DFT results

Task: estimate the rev-vdW-DF2//r²SCAN+rVV10 result for the reaction O-H* + ZrCp(NMe2)3 → O-Zr(C5H5)(NMe2)2* + HNMe2 (first ligand exchange) on hydroxylated monoclinic HfO2(-111) with 2.3×10¹⁴ cm⁻² terminal and 2.3×10¹⁴ cm⁻² bridging OH groups (1.31 nm² cell) (remark: r2SCAN+rVV10 missed its lab check on barriers; no saddle was found; the barrier from the intact adsorbed state is unknown; the path ends above the lowest product, and the step's own rise may be far lower).
Answer: energetic span δE, max(Ej − Ei) with state j after state i, desorption included 0.75 eV

Task: estimate the r²SCAN+rVV10 result for the band of the Ta-O stretch of OH bonded to Ta (mixed with the bend of OH bonded to Ta; the higher in wavenumber of 2 such; one mode per cell) at the reacting site before the step Ta-O-H* + HfCl4 → Ta-O-HfCl3* + HCl (earlier: TaCl5 binds at O-H and loses Cl as HCl, then H2O replaces the grafted group's Cl with OH, releasing HCl (four times)) on α-cristobalite SiO2(101) with 4.9 single silanols per nm² (1.6 nm² cell) (remark: such values missed their lab check in r2SCAN+rVV10).
Answer: band position (harmonic approximation) 735 cm⁻¹